Calculated properties

Ta2ReCoAl2 [C2/m] by r²SCAN → spin polarization of the current (negative for minority spin) 1 %, lowest plasma frequency ω$_p$ along any direction 3.60 eV, largest plasma energy ħω_p along any direction 3.82 eV, resistivity–mean free path product 13.4 10⁻¹⁶ Ω m², best-axis resistivity scaling figure of merit ρ$_0$ × λ 12.8 10⁻¹⁶ Ω m², ρ$_{0λ}$ along the worst transport axis 14.0 10⁻¹⁶ Ω m²